a regular Si-O bond near the interface of Si4O5N2 on Si(001), 1.4 Å into the amorphous Si4O5N2 from interface 1, total charge 0, reaction: among the atoms of Si-O + H2O, a step that breaks O-H and forms Si-O and O-H | r²SCAN (remark: one path at one site in one model; a more direct path may be much lower; not checked against measurements) | apparent reaction barrier measured from the isolated neutral site and gaseous H₂O: 1.58 eV